Calculated properties

According to PBEsol+SOC, Ti2PdAu (Fm-3m, no. 225) has a theoretical band gap of 0.0 eV.

At the DFT (PBEsol) level, La3YLu2Se3S3 (Cm, no. 8) (remark: without LO-TO splitting) shows a highest zone-center phonon of 301 cm-1.

At the r2SCAN meta-GGA level, 2H-CuAlO2 shows a theoretical band gap of 2.3 eV.

According to DFT (PBEsol), ordered MnS0.4Te0.6 (R3m, no. 160) (remark: not the ground state) has a magnetic moment of 2.3 μB/atom.

According to RPA@r²SCAN, ScAuSe2 (R3m, no. 160) has a formation energy of -1.1 eV/atom.

At the MACE-MPA-0 (machine-learned potential) level, TaCu2Al3 (P4mm) shows a volume of 15 Å³/atom.

According to HSE06 hybrid DFT, SrPtAuIn (R3m) (remark: doubtful: it includes the strain energy of another functional's geometry) has a formation energy of -0.7 eV/atom.

At the DFT (PBEsol) level, InGa3Sb3As (P3m1) shows a formation energy of -0.1 eV/atom.

According to optB88-vdW, LaAg (Cmcm, no. 63) has a density of states within about 0.2 eV of the Fermi level of 1.056 states/eV per atom and a mean Fermi velocity of 2.709 10⁵ m/s.

At the DFT (PBEsol) level, InScMo2O8 (P-3m1, no. 164) shows an elastic Debye temperature of 273.7 K.

At the DFT-LDA level, MgPt3O6 (Cmmm, no. 65) shows a theoretical band gap of 0.3 eV.

According to DFT (PBEsol), Sr2HfS4 (I4/mmm, no. 139) (fixed Ba2HfS4 cell) has a theoretical smallest direct gap of 0.901 eV.

At the revTPSS level, Cd2HgSTe2 (Imm2) shows a theoretical band gap of 0.2 eV.

At the DFT (PBEsol) level, Mg2Cd2ZnTe5 (R3m, no. 160) (shear strain of +1.12% between the [0001] and [1-100] directions) shows a mean distance to the nearest neighbour of 2.741 Å, a shortest distance from Mg to its first shell of neighbours of 2.769 Å and a longest distance from Mg to its first shell of neighbours of 2.797 Å.

At the TM level, Ag4CaSb2 (R-3m, no. 166) shows a formation energy of -0.3 eV/atom.

At the mBEEF level, KScCdF6 (P312) shows an electron effective mass of 0.73 m_e.

According to DFT (PBEsol), YLuO3 (Pnma, no. 62) (+4.5% (001) biaxial strain) (remark: without LO-TO splitting) has a highest zone-center phonon of 613 cm-1.

According to MACE-MPA-0+D3(BJ) (machine-learned potential), Sn3S4Se2 (P3m1) has a shear modulus (Hill average) of 21.14 GPa, a Young's modulus (Hill average) of 52.82 GPa, an elastic constant C11 of 118.0 GPa, an elastic constant C12 of 40.09 GPa, an elastic constant C13 of 8.27 GPa and an elastic constant C33 of 34.81 GPa.

According to HSE06 hybrid DFT, Sr2PdGa3 (Pmm2, no. 25) (remark: doubtful: it includes the strain energy of another functional's geometry) has a formation energy of -0.6 eV/atom.

At the vdW-DF-C09 level, Co9Ni2Ir (P-62m, no. 189) shows a density of states within about 0.4 eV of the Fermi level of 1.139 states/eV per atom, a spin polarisation near the Fermi level of -30.98 % and a largest spin moment on one atom of 1.634 μB.

According to r2SCAN meta-GGA, BaRuIn3 (Pm-3m) has a density of states within about 0.2 eV of the Fermi level of 0.607 states/eV per atom, a Drude plasma energy (mean over directions) of 2.768 eV and a resistivity times mean free path, ρλ (mean over directions) of 23.88 10⁻¹⁶ Ω m².

According to DFT (PBEsol), HfNbPd (P4/nmm) (remark: without LO-TO splitting) has a highest zone-center phonon of 227 cm-1.

At the r2SCAN meta-GGA level, Na2YSbO4 (P2/m, no. 10) shows a theoretical band gap of 1.6 eV.

At the PBEsol+DMFT level, CoFeSb (P4/nmm) shows a largest lasting moment of a d shell in the paramagnet of 1.946 μB and a largest instantaneous moment of a d shell of 2.408 μB.